compound  space group  case  functional  remark  result
Fe7Co2  P-3m1  -  DFT-r2SCAN  -  calculated band gap Eg 0.0 eV
K2ZrPoO6  P4/mmm  P4/mmm ordered phase, 67% dissimilar pairs  DFT-PBEsol  -  DOS near EF (about ±0.4 eV) 0.381 states/eV per atom; ΔE relative to the Fm-3m configuration 40.39 meV/atom
RhCd3Cu4  I4/mmm  -  DFT-PBEsol  doubtful  atomic volume 15 Å³ per atom
HfCrPt6  P4/mmm  -  r2SCAN-L  -  heat of formation -0.7 eV atom⁻¹